Simulation summary

Q: What does DFT-r2SCAN give for Ba2ClN2 (C2/c)?
A: The cell volume per atom is 23.6 Å³ per atom.

Q: What does PET-MAD-S 1.6 (machine-learned potential) give for the (10-10) surface plane of AlIn2La6 (P-62m) (film 7.3 angstroms in thickness)?
A: The E_surf is 0.91 J m⁻².